{"compound": "CI3⁺ formation from gas-phase CHI3 (e⁻ + CHI3 → CI3⁺ + H + 2e⁻)", "method": "ωB97M-V//ωB97X-D3(BJ)", "thermochemical reaction threshold ΔE(0 K) [eV]": 11.43}